First-principles data

Crystal & Symmetry & System & Functional & Theoretical electronic band gap with the voids filled by Cu atoms [eV] \\
\hline
AlTaO4 & Pbcn & element: Cu & r2SCAN meta-GGA & 0.18 \\